Within r²SCAN-D4//ωB97X-D3(BJ), the gas-phase ion-pair formation e⁻ + TiCl2Br2 → TiClBr2⁺ + Cl⁻ + e⁻ (remark: not checked against measurements) is found to have a thermochemical threshold energy at 0 K of 9.05 eV.
a monolayer of SnSe isostructural with SnS (zigzag strain: +4%, armchair axis: fixed, ions relaxed, initial structure: polar) was studied in HSE06 on r²SCAN+rVV10 geometries (remark: not checked against measurements), where its calculated band gap equals 1.7 eV.